Formula & Case & Theory & Remark & log10 of the surface reaction rate constant relative to the adsorbed state, k in s⁻¹, T = 250 °C \\
\hline
methylated amorphous SiO2 (a model of SiOCH), with 2.8 Si-CH3 and 1.4 OH per nm² & reaction O-[C3H9Si]* + RuCp2 → O-Ru(C5H5)* + [C3H9Si]C5H5 (RuCp2 = bis(cyclopentadienyl)ruthenium) at a full inhibitor layer of (dimethylamino)trimethylsilane (bound by SiMe3(NMe2) + H* → SiC3H9* + C2H7N; 0.7 per nm²), 1.45 nm² cell, gas at 10 Pa & transition-state theory on optB88-vdW//r2SCAN+rVV10 & not checked against measurements; a higher saddle may lie on the way; from a constrained structure, not a true saddle; one patch of a glass that a learned potential made; the slab may have a lower form; with estimated vibrations & -20.7 \\
amorphous HfO2 surface with an OH density of 6.7 nm⁻² & reaction O-H* + HfCp2Cl2 → O-Hf(C5H5)Cl2* + CpH (HfCp2Cl2 = dichlorobis(cyclopentadienyl)hafnium) at a full inhibitor layer of butanethiol (bound by BuSH + OH* → C4H9S* + H2O; 3.3 per nm²), surface cell area 1.19 nm², p = 10 Pa & transition-state theory on HSE06-D3(BJ)//r2SCAN+rVV10 & not checked against measurements; a surface atom is drawn up, over an unknown barrier; from a constrained structure, not a true saddle; one patch of a glass that a learned potential made; with estimated vibrations & -10.3 \\
amorphous Si3N4 with surface densities of 4.3 NH2 and 4.3 NH per nm² & reaction N-H* + HfCp(NMe2)3 → N-Hf(C5H5)(NMe2)2* + HNMe2 (HfCp(NMe2)3 = (cyclopentadienyl)tris(dimethylamido)hafnium) at a full inhibitor layer of benzenethiol (bound by PhSH + NH2* → C6H5S* + NH3; 3.4 per nm²), surface cell area 1.16 nm², p = 10 Pa & transition-state theory on rev-vdW-DF2//r2SCAN+rVV10 & not checked against measurements; from a constrained structure, not a true saddle; its edge-sharing tetrahedra may be unusually reactive; one patch of a glass that a learned potential made; the slab has a lower form; with estimated vibrations & -58.5 \\